DFT results

Calculations on tetragonal Zr3Si(100) with a cubic Pt(100) overlayer with r2SCAN+rVV10 yield a work of separation of 5.65 J/m², a shortest distance across of 2.40 Å and a contact potential of 2.27 eV.